DFT results

According to HSE06, CsDyS₄Si (space group #19) (remark: 4f levels left out) has a computed lowest direct bandgap of 3.95 eV.